Calculated properties

MoAl12 [Im-3]
functional: r²SCAN
formation energy: -0.11 eV per atom

orthorhombic TiAu₂Cs₂Te₄ [C222]
functional: r2SCAN+rVV10
formation energy: -0.83 eV per atom

Cu3CrSe4 [P-43m]
functional: r²SCAN
formation energy: -0.38 eV per atom

tetragonal In₂La₂BaO₇ [P4₂/mnm]
functional: r²SCAN
formation energy: -2.82 eV per atom

6H-Ta₂Ba₄O₉ [P6₃/m]
functional: r²SCAN
formation energy: -3.23 eV per atom

rhombohedral AgAsSe₂ [R3̄m]
functional: r²SCAN
formation energy: -0.08 eV per atom
experimental value: AgAsSe2 (phase not stated): formation enthalpy = -54.4 kJ/mol (298 K, EMF)

tetragonal NH₄AgWS₄ [I4̄]
functional: r2SCAN+rVV10
formation energy: -0.44 eV per atom

Cr-jarosite KCr₃S₂O₁₄H₆
functional: r2SCAN+U
formation energy: -1.76 eV per atom

Ag3MnF7 [Cm]
functional: r2SCAN+U
formation energy: -1.80 eV per atom

rhombohedral ScLaBa₃S₆ [R3̄c]
functional: r2SCAN+rVV10
formation energy: -2.48 eV per atom

orthorhombic SrRbPO₄ [Pnma]
functional: r²SCAN
formation energy: -2.87 eV per atom

Te2SO7 [Pmn21]
functional: r2SCAN+rVV10
formation energy: -1.25 eV per atom